First-principles data

Compound	Space group	Case	Theory	Result
Sc<sub>3</sub>As<sub>2</sub>	Pnma, #62	-	DFT-r2SCAN	energy of formation -1.32 eV per atom
CuAl<sub>3</sub>O<sub>6</sub>	R3, #146	neutral v<sub>O</sub> center, oxygen-rich environment	DFT-r2SCAN	defect formation energy 2.04 eV